Calculated properties

alpha-NaOH, (001)-plane biaxial strain: +4.5%
functional: r2SCAN
remark: doubtful
min. Na–1NN distance: 2.287 Å

rhombohedral Na<sub>2</sub>TaNbO<sub>6</sub> (R3)
functional: PBE
remark: doubtful
min. Na–1NN distance: 2.458 Å

Na3WN3 (Cc)
functional: PBE
min. Na–1NN distance: 2.362 Å
longest Na bond length in the first coordination shell: 2.709 Å

monoclinic Na<sub>4</sub>ZrCO<sub>6</sub> (C2)
functional: PBE
min. Na–1NN distance: 2.222 Å
longest Na bond length in the first coordination shell: 2.545 Å